Computed values

the surface reaction SiHF$_{2}$* → SiHF* + F* over ZrSi$_{2}$(021), Si-terminated, axes c < a < b was studied in r²SCAN+rVV10//rev-vdW-DF2 (remark: not checked against measurements), where its reaction energy (each species adsorbed separately) equals -0.05 eV. the surface reaction SiH$_{4}$_ads → SiH$_{3}$_ads + H_ads on Rh(211) with 5.6 × 10¹⁴ cm⁻² of preadsorbed Cl (simulation cell of 1.07 nm² in the surface plane) was studied in r²SCAN+rVV10//rev-vdW-DF2 (remark: the same calculation in rev-vdW-DF2 missed its lab check on clean surfaces' barriers; an adsorbed state may be short-lived; no saddle, as the path falls straight to the products; the slab's lower magnetic state isn't used; the top lies below the separated reactants or products), where its energy of the proposed path's top above the separately adsorbed products equals 2.71 eV. Within HISS, the $\mathrm{Al_{Si}}$–$\mathrm{Zr_{Si}}$ pair in α-quartz SiO$_{2}$ (spin state with total moment 2 μB for defect charge +1 and 1 μB for defect charge 0, metastable form of the defect at charge +1) (remark: the same atoms are lower as another defect; from an extrapolated curve; such values missed their lab check) is found to have a relaxation energy (charge +1, from the geometry of charge 0) of 1.40 eV and a Huang Rhys factor (charge +1, from the geometry of charge 0) of 43. Within r²SCAN, the $\mathrm{Sb_{Si}}$–$\mathrm{V_{Si}}$ pair in zinc-blende Si$_{0.5}$Ge$_{0.5}$ (ordered alloy, total magnetic moment 2 μB for q = -1 and 1 μB for q = -2) (remark: the same atoms are lower as another defect; the spin is unsure; a lower electronic state was found; it has rearranged away from the named sites; such values missed their lab check) is found to have a relaxation energy (charge -2, from the geometry of charge -1) of 0.45 eV. An O atom (of a hydroxyl; neighbours Ga at 1.88 Å (which has 3 O), Ga at 1.96 Å (5 O); H at 0.987 Å; 0.99 Å from the defect) at interstitial H (charge -1; as a hydroxyl; nearest metals Zn at 2.4 Å, Ga at 2.5 Å, Ga at 2.5 Å, Ga at 2.6 Å and Zn at 3.3 Å) in amorphous 2:1:3 indium-gallium-zinc oxide was studied in r²SCAN ΔSCF (remark: a learned potential made the glass; metals trap two of the electrons, and in HSE06 such forms are almost never as stable as charge +1; includes a lasting rearrangement of the glass; without the cell's charged background, about 0.2 eV higher per unit of positive charge), where its core-level O 1s binding-energy shift (relative to its element's mean in the defect-free film) equals 0.71 eV. Within HSE06 + transition-state theory with a kT/h prefactor, an O vacancy near the interface of orthorhombic HfO$_{2}$(100) on amorphous SiO$_{2}$ (5.8 Å into the orthorhombic HfO2 from interface 1, total charge +1, reaction: H in the O vacancy → the vacancy + H on a nearby anion) (remark: one path at one site in one model; not checked against measurements) is found to have a log10 of the zero-point-corrected forward rate per second (at 125 °C) of -23.8 and a log10 of the zero-point-corrected forward rate per second (at 400 °C) of -8.6. The $\mathrm{Ti_{Hf}}$–$\mathrm{H_{i}}$ pair in HfO$_{2}$ (Pca2$_{1}$) (ground-state structure at each charge state q) was studied in DD-r²SCAN (remark: not checked against measurements), where its lowest principal value of the elastic dipole (positive if it expands the crystal) (charge +1, Fermi level at the valence band top) equals -11.2 eV, its middle principal value of the elastic dipole (positive if it expands the crystal) (charge +1, Fermi level at the valence band top) equals -2.5 eV and its highest principal value of the elastic dipole (positive if it expands the crystal) (charge +1, Fermi level at the valence band top) equals -1.6 eV. Within DD-r²SCAN, the point defect $\mathrm{V_{Al}}$ in theta-Al$_{2}$O$_{3}$ (4-coordinate Al site, mean Al–O bond length 1.77 Å, spin-only moments 2 μB (charge -1) and 1 μB (charge -2), charge -2 in a higher-lying local minimum) is found to have a transition level above valence band (-1/-2) of 3.71 eV and a transition level below conduction band (-1/-2) of 4.94 eV. Within PBEsol, rutile TiO$_{2}$ codoped with 1 In_Ti and 1 P_Ti per 16 f.u. (lowest-energy arrangement identified, zero stress, space group Cm (No. 8), axes of the ideal rutile cell with a ≤ b) (remark: the same calculation in PBEsol on the r2SCAN+rVV10 structure missed its lab check) is found to have an optical permittivity along a of 6.62, an optical permittivity along b of 6.62 and an optical permittivity along c of 8.02. Within harmonic transition-state theory on RPBE//rev-vdW-DF2, Ir(CO)$_{2}$* dissociation into Ir(CO)* and CO* on Ir(100) (remark: DFT didn't follow the whole path) is found to have a log10 of the forward rate constant in s⁻¹ (200 °C) of 10.6, a log10 of the forward rate constant in s⁻¹ (300 °C) of 10.9, a log10 of the forward rate constant in s⁻¹ (400 °C) of 11.2 and a log10 of the backward rate constant in s⁻¹ (300 °C, per site at unit coverages) of 9.1. Within ωB97M-V//r²SCAN+rVV10, the reaction PH3(g) → PH2* + H* (dissociative adsorption; PH2 goes to the Ga atom and H to the N atom) at two bonded surface atoms (bare Ga and bare N) on clean (10-10)-oriented GaN surface (1.32 nm² slab cell) (remark: not checked against measurements) is found to have an adsorption energy before reaction (negative if bound) of -0.99 eV and a reaction energy (from the separated reactants to the product) of -2.42 eV. Diffusion of interstitial boron in WC (P-6m2) (kick-out of C by B, fastest direction within the (001) plane, 1 bar each of B$_{2}$H$_{6}$ and H$_{2}$, dilute limit, no compound formation) was studied in r²SCAN + harmonic transition-state theory (remark: not checked against measurements; a lower path may have been missed; beyond the dilute limit, so only a formal value), where its log10 of the permeability in atoms/(m s) (400 °C) equals -12.0 and its log10 of the permeability in atoms/(m s) (800 °C) equals 2.9. Within r²SCAN ΔSCF, an In atom (with a share of the trapped electrons; neighbours O at 2.09, 2.11 and 2.13 Å; nearest metal Zn at 2.74 Å; 1.59 Å from the defect) at an O vacancy (charge 0; the missing O was bonded to 2 In and 1 Zn; nearest metals In at 1.6 Å, Zn at 1.6 Å, In at 2.1 Å, Zn at 2.9 Å and Zn at 3.2 Å) in amorphous In-Zn oxide (In:Zn = 1:2) (remark: not checked against measurements; a learned potential made the glass) is found to have a core-level In 3d binding-energy shift (relative to its element's mean in the defect-free film) of 0.05 eV. Within HSE06 on r²SCAN+rVV10 geometries, calcium- and silicon-codoped wurtzite Al$_{0.75}$Sc$_{0.25}$N, with 2.08% and 2.08% of cation sites occupied, respectively (fully relaxed, single Al$_{34}$Sc$_{12}$SiCaN$_{48}$ SQS) (remark: this method missed its lab check) is found to have a calculated band gap (counting any defect levels) of 4.71 eV. Within PW6B95-D3(BJ)//ωB97X-D3(BJ), the encounter complex in the gas-phase protolytic reaction of Al(CH$_{3}$)$_{2}$Cl with H$_{2}$O$_{2}$ yielding Al(CH$_{3}$)(OOH)Cl and CH$_{4}$ (calculated as a singlet) (remark: not checked against measurements) is found to have an enthalpy at 298 K relative to the separated reactants of -80.4 kJ/mol. gaseous ScCl2(NCO) (name: dichloro(isocyanato)scandium) was studied in binary-encounter-Bethe (BEB) theory on G0W0 levels//ωB97X-D3(BJ) (remark: not checked against measurements), where its peak total electron-impact ionization cross section equals 14.7 Å² and its electron energy at the peak of the ionization cross section equals 76 eV. Within rev-vdW-DF2, a 2-atom Al cluster on bare Si(100), with buckled dimers (p(2×2)) (lowest form found, unreacted with the surface) (remark: the same calculation in r2SCAN+rVV10 missed its lab check) is found to have a binding energy per atom against isolated adatoms (positive if bound) of 0.46 eV and an energy to detach one atom as an isolated adatom of 0.92 eV. Within RPBE ΔSCF on r²SCAN+rVV10 geometries, an O atom (bonded to C and Hf) of intact adsorbed Hf(OtBu)4 on Ru(0001) (clean surface) (adsorbed at a surface density of 0.63 × 10¹⁴ per cm²) (remark: not checked against measurements) is found to have a core-level O 1s binding-energy shift (relative to O bonded to C and Hf in gaseous Hf(OtBu)4, after adding the adsorbate-free surface's work function) of -0.35 eV. A Ga atom (bonded to 4 N at 1.88 to 2.34 Å; 2.0 Å from the defect's centre; 0.9 Å into the GaN from the interface at the N face (000-1) of GaN) at interstitial H (charge +1; 2.8 Å into the GaN from the interface at the N face (000-1) of GaN) in a stack of coherent epitaxial film of Al$_{0.25}$Ga$_{0.75}$N on the (0001) surface of GaN was studied in r²SCAN ΔSCF on HSE06 geometries (remark: atoms' shifts narrowly missed their lab check; one small model of the interface; the alloy is an ordered stand-in), where its core-level Ga 2p binding-energy shift (relative to the same atom without the defect) equals 1.08 eV. An O atom (bonded to 1 In and 3 Zn; 2.95 Å from the defect) at an O vacancy with one H 2.6 Å away (charge -1; as H on metal; the missing O was bonded to 2 In and 1 Zn; the metals nearest to the vacant site are In at 1.5 Å, In at 1.9 Å, Zn at 3.3 Å, Zn at 3.4 Å and Zn at 3.5 Å) in low-density a-InGaZnO$_{4}$ (ρ = 5.53 g/cm³) was studied in HSE06 on r²SCAN geometries (remark: such values missed their lab check; a learned potential made the glass; the structure isn't a minimum in HSE06; metals trap two of the electrons, and in HSE06 such forms are almost never as stable as charge +1), where its quadrupole coupling C_Q of ¹⁷O equals 2.51 MHz. interstitial H in non-crystalline Sn-Zn oxide of metal ratio Sn:Zn = 1:1 (averaged over samples) was studied in HISS (remark: a learned potential made the glass; not checked against measurements; some of its traps are shallow in r2SCAN, and may ionise in a larger cell), where its transition level below conduction band (+1/-1, between each charge's most stable site) equals -0.26 eV. The $\mathrm{Hf_{La}}$–$\mathrm{Hf_{La}}$ pair in hexagonal La$_{2}$O$_{3}$ (P-3m1) (ground-state structure at each charge state q) was studied in HSE06 (remark: not checked against measurements), where its relaxation volume (charge 0) equals -3.1 Å³, its slope of the formation energy with tensile biaxial strain in the (001) plane (charge 0) equals 183 meV/%, its slope of the formation energy with tensile strain under uniaxial stress along [100] (charge 0, minimum over orientations) equals -56 meV/% and its slope of the formation energy with tensile strain under uniaxial stress along [100] (charge 0, maximum over orientations) equals 77 meV/%. the reaction HCHO* → HCO* + H* on Mo(110) precovered with 10.7 F per nm² (1.12 nm² cell) was studied in r²SCAN+rVV10//rev-vdW-DF2 (remark: the same calculation in rev-vdW-DF2 missed its lab check on clean surfaces' barriers; the layer has a lower arrangement that the search missed; the layer rearranges into a higher form than its reference, and a lower one may exist; any barrier to entering the layer is left out), where its energy of the transition state relative to the gas-phase reactant equals -1.84 eV. Within HSE06, As on Si's site next to interstitial H in 4H-SiC (P63mc) (on the quasi-cubic site of Si, net spin 1 μB at charge +1 and 0 μB at charge 0, in a metastable form at charge +1) (remark: one charge is never the lowest (negative U); such values missed their lab check) is found to have an emission width at 0 K (electron capture at charge +1) of 0.51 eV. Within r²SCAN, substitutional Ru on Si sites at the Σ11 (113)[1-10] symmetric tilt grain boundary of fluorite-type NiSi$_{2}$ (0.72 nm² per solute atom) (remark: not checked against measurements) is found to have a segregation energy from a substitutional site in bulk NiSi2 (negative if bound) (most stable site) of -0.81 eV. Within DD-PBE0 on HSE06 geometries, the point defect $\mathrm{Li_{Mg}}$ in rock-salt MgO (charge 0, spin 1/2, about C4v symmetry, nucleus: Mg with 6 O at 2.06 to 2.14 Å, 2.14 Å from the atom with the most spin, mean of 4 alike) (remark: HSE06, which gave the structure, may spread the hole too far) is found to have a quadrupole coupling eQVzz/h of ²⁵Mg of 3.61 MHz and a net spin on the atom (in its Voronoi cell) of -0.006 electrons. Within LAK on r²SCAN geometries, an O atom (bonded to 1 In, 1 Ga and 1 Zn; 3.53 Å from the defect) at an O vacancy with one H 3.7 Å away (charge -1; as H on metal; the missing O was bonded to 1 In, 1 Ga and 1 Zn; the metals nearest to the vacant site are In at 2.2 Å, In at 2.6 Å, Ga at 3.3 Å, Zn at 3.6 Å and Ga at 3.8 Å) in amorphous 2:1:1 indium-gallium-zinc oxide (remark: such values missed their lab check; a learned potential made the glass; it may ionize in a larger cell; metals trap two of the electrons, and in HSE06 such forms are almost never as stable as charge +1; includes a lasting rearrangement of the glass) is found to have a quadrupole coupling C_Q of ¹⁷O of 3.96 MHz. MgZnO2 (Pmc21) with Mo on 6.25% of the Zn sites (1.3×10²¹ cm⁻³) (ordered alloy, periodic array of neutral dopants, at the undoped r2SCAN lattice, site symmetry 1, no spin-orbit coupling) was studied in HSE06 on r²SCAN geometries (remark: not checked against measurements; another form is close in energy, and other methods may prefer it; the conduction band edge is ill-defined), where its shift on doping of the lowest level into which the conduction band edge splits (majority spin) equals -0.804 eV, its spectral weight of the lowest level into which the conduction band edge splits (majority spin) equals 35 %, its shift on doping of the second-lowest level into which the conduction band edge splits (majority spin) equals 0.400 eV and its spectral weight of the second-lowest level into which the conduction band edge splits (majority spin) equals 57 %. Within r²SCAN, an O atom (bonded to 2 In and 1 Ga at 1.79 to 2.12 Å) in a-In-Ga-O (cation ratio In:Ga = 1:1) (quenched sample no. 5, free of defects) (remark: such values missed their lab check; a learned potential made the glass) is found to have a quadrupole coupling C_Q of ¹⁷O of 5.61 MHz and a field-gradient asymmetry η of 0.34. The reaction Ga* + 3 F* + 3 Zn(C2H5)2(g) → Ga vacancy + Ga(C2H5)3(g) + 3 ZnF(C2H5)(g) at a top Ga atom (originally bonded to 6 F) on GaF3(01-12) at its sixfold site (2.01 nm² cell) was studied in ωB97M-V//r²SCAN+rVV10 (remark: r2SCAN+rVV10 missed its lab check on which materials etch), where its overall reaction energy per atom removed equals 3.60 eV. perovskite CaTiO3 with 1 Na for Ca and 1 Nb for Ti in 8 formula units (one quasi-random cell, stress-free, space group P1, pseudocubic axes a ≤ b ≤ c) was studied in LDA (remark: not checked against measurements; the perovskite cell's tilts and polarity may come from its cation order; includes local shifts around the defects), where its mean polar displacement of Ti along a equals 0.009 Å, its mean polar displacement of Ti along b equals 0.005 Å and its mean polar displacement of Ti along c equals 0.053 Å. Al(acac)Cl2 adsorbed on Al-terminated NiAl(100) (acac: acetylacetonate) was studied in optB88-vdW//rev-vdW-DF2 (remark: the same calculation in rev-vdW-DF2 missed its lab check on binding energies; an adsorbate has partly split), where its harmonic free energy of adsorption at 10 Pa (200 °C) equals -2.18 eV, its harmonic free energy of adsorption at 10 Pa (300 °C) equals -1.86 eV and its harmonic free energy of adsorption at 10 Pa (400 °C) equals -1.55 eV.